Simulation summary

Task: estimate the PBEsol ΔSCF on r2SCAN+rVV10 geometries result for a Si atom (in Cl2HSi; bonded to H and 2 Cl, and to F of the surface) of reacted SiHCl3 (split into Cl2FHSi (with F from the slab, with no bond to the surface) and Cl (on Si)) on F-terminated Si(100)-(2×1) (one F per dimer atom) (0.85 nm⁻² coverage) (remark: its lab check passed, but had no case like this; other products may be lower).
Answer: core-level Si 2p3/2 binding energy (from the vacuum level of the adsorbate-free surface, calibrated to one measured line) 108.78 eV and core-level Si 2p3/2 binding-energy shift (relative to the substrate's own line) 3.15 eV

Task: estimate the RPBE ΔSCF on r2SCAN+rVV10 geometries result for a surface Si atom (bonded to 4 Ni and Si, and to B of the adsorbate; 0.1 Å above the adsorbate-free surface's top heavy atom) beside reacted B2H6 (split into B2H5 (on Ni and Si) and H (on Si)) on clean (010)-oriented NiSi surface (Pnma convention, b shorter than a and c) (0.89 nm⁻² coverage) (remark: its lab check passed, but had no case like this; the thin slab distorts; the surface is metastable, as it has a lower form; other products may be lower).
Answer: core-level Si 2p3/2 binding energy (from the Fermi level, calibrated to one measured line) 99.21 eV and core-level Si 2p3/2 binding-energy shift (relative to the substrate's own line) -0.46 eV

Task: estimate the PBEsol ΔSCF on r2SCAN+rVV10 geometries result for a surface Si atom (bonded to 4 O, and to O of the adsorbate; 1.1 Å below the adsorbate-free surface's top heavy atom; one of 2 alike) beside intact adsorbed Hf(OMe)4 on dried amorphous SiO2, with strained, exposed Si and 1.4 free OH per nm² (coverage 0.69 per nm²) (remark: its lab check passed, but had no case like this; one small patch, and a learned potential made the glass; the surface is metastable, as it has a lower form; at best metastable, as a reacted form is lower).
Answer: core-level Si 2p3/2 binding energy (from the vacuum level of the adsorbate-free surface, calibrated to one measured line) 108.92 eV and core-level Si 2p3/2 binding-energy shift (relative to the substrate's own line) 0.34 eV

Task: estimate the r2SCAN ΔSCF on r2SCAN+rVV10 geometries result for a surface Si atom (bonded to 3 N, and to F of the adsorbate; 1.3 Å below the adsorbate-free surface's top heavy atom) beside reacted MoF6 (split into F5Mo (on N) and F (on Si)) on amorphous Si3N4 with 4.3 NH2 and 4.3 NH per nm² (coverage 0.86 per nm²) (remark: its lab check passed, but had no case like this; one small patch, and a learned potential made the glass; the surface is metastable, as it has a lower form; other products may be lower).
Answer: core-level Si 2p3/2 binding energy (from the vacuum level of the adsorbate-free surface, calibrated to one measured line) 106.20 eV, core-level Si 2p3/2 binding-energy shift (relative to the substrate's own line) 0.97 eV, initial-state part of the Si 2p3/2 shift (relative to the substrate's own line) 0.60 eV and final-state (screening) part of the Si 2p3/2 shift (relative to the substrate's own line) 0.37 eV

Task: estimate the RPBE ΔSCF on r2SCAN+rVV10 geometries result for a surface Si atom (bonded to H, 2 Si and 4 Ti; level with the adsorbate-free surface's top heavy atom) beside adsorbed atomic H on clean C54-TiSi₂(001) (0.64 nm⁻² coverage) (remark: its lab check passed, but had no case like this; the thin slab distorts; the surface is metastable, as it has a lower form).
Answer: core-level Si 2p3/2 binding energy (from the Fermi level, calibrated to one measured line) 99.55 eV and core-level Si 2p3/2 binding-energy shift (relative to the substrate's own line) 0.47 eV

Q: What does RPBE ΔSCF on r2SCAN+rVV10 geometries give for a surface Si atom (bonded to 4 Co and 2 Si, and to C of the adsorbate; 1.4 Å below the adsorbate-free surface's top heavy atom) beside reacted CF2 (split into CF (on Co and Si) and F (on Si)) on clean CoSi₂(111) surface with Si–Co–Si trilayer termination (0.91 nm⁻² coverage) (remark: its lab check passed, but had no case like this; other products may be lower)?
A: The core-level Si 2p3/2 binding energy (from the Fermi level, calibrated to one measured line) is 99.63 eV and the core-level Si 2p3/2 binding-energy shift (relative to the substrate's own line) is 0.14 eV.

Task: estimate the PBEsol ΔSCF on r2SCAN+rVV10 geometries result for a Si atom (bonded to 4 Cl) of intact adsorbed SiCl4 on Ru(0001), with a quarter layer of O in hcp hollows (2×2) (coverage 0.99 per nm²) (remark: its lab check passed, but had no case like this; at best metastable, as a reacted form is lower).
Answer: core-level Si 2p3/2 binding energy (from the Fermi level, calibrated to one measured line) 103.09 eV

Q: What does HSE06 ΔSCF on r2SCAN+rVV10 geometries give for a Si atom (in Cl5Si2; bonded to 2 Cl and Si, and to N of the surface) of reacted Si2Cl6 (split into Cl5H2NSi2 (with NH2 from the slab, with no bond to the surface) and Cl (on Al)) on (3NH₂ + NH₃)/AlN(0001) with one adsorbate on each top-layer Al (1.00 nm⁻² coverage) (remark: its lab check passed, but had no case like this; the slab has an unscreened polarization field; the slab's own field lowers the top's lines by roughly 0.55 eV against the substrate's; other products may be lower)?
A: The core-level Si 2p3/2 binding energy (from the vacuum level of the adsorbate-free surface, calibrated to one measured line) is 106.87 eV.

Task: estimate the PBEsol ΔSCF on r2SCAN+rVV10 geometries result for a Si atom (bonded to 4 Cl) of intact adsorbed SiCl4 on clean (110) surface of molybdenum (0.89 nm⁻² coverage) (remark: its lab check passed, but had no case like this; at best metastable, as a reacted form is lower).
Answer: core-level Si 2p3/2 binding energy (from the Fermi level, calibrated to one measured line) 102.98 eV

Q: What does RPBE ΔSCF on r2SCAN+rVV10 geometries give for a Si atom (in Cl3Si; bonded to 3 Cl, and to Ir of the surface) of reacted Si2Cl6 (split into Cl2Si (on Ir), Cl3Si (on Ir) and Cl (on Ir)) on clean (111) surface of iridium (0.98 nm⁻² coverage) (remark: its lab check passed, but had no case like this; other products may be lower)?
A: The core-level Si 2p3/2 binding energy (from the Fermi level, calibrated to one measured line) is 101.30 eV.

Task: estimate the HSE06 ΔSCF on r2SCAN+rVV10 geometries result for a Si atom (bonded to 2 H and 2 Cl) of intact adsorbed SiH2Cl2 on amorphous Al2O3 with 7.2 F per nm² (coverage 0.90 per nm²) (remark: its lab check passed, but had no case like this; one small patch, and a learned potential made the glass; the surface is metastable, as it has a lower form).
Answer: core-level Si 2p3/2 binding energy (from the vacuum level of the adsorbate-free surface, calibrated to one measured line) 108.98 eV

Task: estimate the r2SCAN ΔSCF on r2SCAN+rVV10 geometries result for a Si atom (in C3H9Si; bonded to 3 C, and to O of the surface) of reacted SiMe3Cl (split into C3H9Si (on O) and Cl (on Hf)) on hydroxylated m-HfO₂(001) slab with 7.6 bridge-bonded OH per nm² of surface (0.95 nm⁻² coverage) (remark: its lab check passed, but had no case like this; other products may be lower).
Answer: core-level Si 2p3/2 binding energy (from the vacuum level of the adsorbate-free surface, calibrated to one measured line) 105.88 eV

Q: What does r2SCAN ΔSCF on r2SCAN+rVV10 geometries give for a surface Si atom (bonded to Cl and 3 Ge; 2.0 Å below the surface's top heavy atom) of (100)-oriented Si₀.₅Ge₀.₅ in the 2×1 dimer reconstruction with one chemisorbed Cl at every dimer atom (remark: one random arrangement of the alloy)?
A: The core-level Si 2p3/2 binding energy (from the vacuum level, calibrated to one measured line) is 106.12 eV, the core-level Si 2p3/2 binding-energy shift (relative to the substrate's own line) is 0.81 eV, the initial-state part of the Si 2p3/2 shift (relative to the substrate's own line) is 0.63 eV and the final-state (screening) part of the Si 2p3/2 shift (relative to the substrate's own line) is 0.18 eV.